| crystal | space group | system | method | remark | DOS near EF (about ±0.4 eV) [states/eV per atom] |
|---|---|---|---|---|---|
| Ag7Al | Fm-3m | Ga substituting for Al, 1 in 4 | r²SCAN | doubtful | 0.231 |